Simulation summary

ZrO2 in the monoclinic P21/c phase with cation-site fractions of 12.5% Gd and 6.25% Ge and a compensating O-site vacancy fraction of 3.12%, σ = 0, single SQS configuration, Zr26Gd4Ge2O62; PBEsol (remark: not checked against measurements); pseudocubic short-axis length: 5.158 Å; intermediate pseudocubic lattice constant: 5.193 Å; longest pseudocubic axis: 5.364 Å
low-density a-InGaZnO4 model with ρ = 4.75 g·cm⁻³, In atom (neighbours O at 2.13, 2.15, 2.24 and 2.26 Å; H at 1.86 Å; nearest metal Zn at 3.11 Å; 1.86 Å from the defect) at interstitial H (charge -1; as H on metal; nearest metals In at 1.9 Å, Zn at 1.9 Å, In at 2.3 Å, Ga at 3.1 Å and In at 3.3 Å); r2SCAN (remark: not checked against measurements; a learned potential made the glass; usually not the lowest form at this charge; includes a lasting rearrangement of the glass; without the cell's charged background, about 0.2 eV higher per unit of positive charge; with the core hole its sign may differ); initial-state In 1s core-level binding energy shift relative to the In average in the defect-free film: 0.80 eV; change in the atom's initial-state In 1s binding energy on introducing the defect: 0.28 eV